Simulation summary

OH-terminated α-cristobalite SiO₂(101) bearing 4.9 single Si–OH groups per square nanometer, surface O atom (bonded to 2 Si; 2.9 Å below the surface's top heavy atom; one of 8 alike) by r2SCAN on r2SCAN+rVV10 geometries → net Bader charge of the oxygen atom in the ground state -1.62 e, Bader charge on O in the core-hole state, including the charge of the hole -0.90 e